1. fluorinated monoclinic ZrO$_2$($\bar{1}$11) surface at a F coverage of 18.0 nm⁻², reaction Zr* + 4 F* + PEt3(g) → Zr vacancy + ZrF4(PEt3)(g) at a top Zr atom (originally bonded to 6 F; already out on the surface, 6.4 Å from its lattice site), in a rebuilt form of the surface, 1.33 nm² cell: ωB97M-V//r²SCAN+rVV10 (remark: not checked against measurements; the surface has many rebuilt forms, and lower ones may exist; the surface is metastable, as it has a lower form) overall energy of reaction per atom etched 1.60 eV
2. α-AlF3(01-12) at its sixfold site, reaction Al* + 3 F* + SiCl4(g) → Al vacancy + AlF2Cl(g) + SiFCl3(g) at a top Al atom (originally bonded to 6 F), 1.92 nm² cell: rev-vdW-DF2//r²SCAN+rVV10 (remark: r2SCAN+rVV10 missed its lab check on which materials etch) overall energy of reaction per atom etched 4.57 eV